Compound & Space group & System & Functional & Remark & Result \\
\hline
elemental silicon-I & - & Ni in an interstitial position neighboring a substitutional Se atom (Ni$_{i}$–Se$_{Si}$), net spin 0 μB at charge +2 and 1 μB at charge +1 & r²SCAN + one-dimensional multiphonon theory with HSE06 coupling & such values missed their lab check badly, and real capture can be far faster & direct multiphonon hole capture cross-section at 300 K, charge state +1 6.1e-17 cm² \\
rutile tin(IV) oxide & P4$_2$/mnm, no. 136 & Y-on-Sn substitution (Y$_{Sn}$), net spin 2 μB at charge +1 and 1 μB at charge 0 & HISS + one-dimensional multiphonon theory with HSE06 coupling & such values missed their lab check badly, and real capture can be far faster & direct multiphonon hole capture cross-section at 300 K, charge state 0 5.5e-15 cm² \\
4H-carborundum & - & O-on-C substitution neighboring a N-on-C substitution (O$_{C}$–N$_{C}$), on the hexagonal site of C and the hexagonal site of C, net spin 1 μB at charge +2 and 0 μB at charge +1, in a metastable form at charge +1 & HISS + one-dimensional multiphonon theory with HSE06 coupling & the pair isn't bound at some charges; such values missed their lab check badly, and real capture can be far faster & direct multiphonon hole capture cross-section at 300 K, charge state +1 5e-20 cm² \\
indium gallium zinc oxide & P2/m, no. 10 & N-on-O substitution neighboring a Mg-on-Zn substitution (N$_{O}$–Mg$_{Zn}$), with its cations ordered, on the O site with 2 Ga + 2 Zn neighbours at a mean 1.99 Å, net spin 2 μB at charge +3 and 1 μB at charge +2, in a metastable form at charge +3 & DD-r²SCAN + one-dimensional multiphonon theory with HSE06 coupling & one charge is never the lowest (negative U); the pair isn't bound at some charges; the repulsion is overstated; such values missed their lab check badly, and real capture can be far faster & direct multiphonon hole capture cross-section at 300 K, charge state +2 8.4e-23 cm² \\